DFT results

Task: estimate the ωB97X-D3(BJ) result for gaseous ReMe3⁺ (quartet, cation of: trimethylrhenium).
Answer: center-to-ligand Re-C separation 2.019 Å and C–Re–C angle 111 degrees